Computed values

Compound  Symmetry  System  Method  Result
Ni3Pt2Co2  C2/m  C_i (q = 0) center, supercell of 28 atoms  r2SCAN  density of states within about 0.4 eV of the Fermi level 0.914 states/eV per atom; spin polarisation near the Fermi level -65.61 %; net spin moment of the cell 25.89 μB; largest spin moment on one atom 2.096 μB
Pt3IrSb8  R-3  -  PBEsol  density of states within about 0.4 eV of the Fermi level 0.386 states/eV per atom